DFT results

When an As vacancy complexed with 2 F near the Al2O3/Ga-terminated GaAs(001) heterointerface (1.7 Å below interface 1 on the GaAs side, top Al2O3/cation-terminated GaAs(001) interface) is calculated with hybrid DFT (HSE06) (remark: one site in one model; the defect moves or rebonds away from this site; includes a wider rearrangement of the stack; a lower state of another sort isn't counted; not checked against measurements), the binding energy against dissociation into 2 free F atoms (positive = bound), with charge +1 conserved is 9.60 eV, the Eb relative to 2 isolated F atoms (Eb > 0 if bound), EF at the valence band maximum of GaAs is 9.60 eV and the binding energy w.r.t. 2 gas-phase F atoms (positive when bound), mid-gap Fermi level of GaAs is 9.60 eV.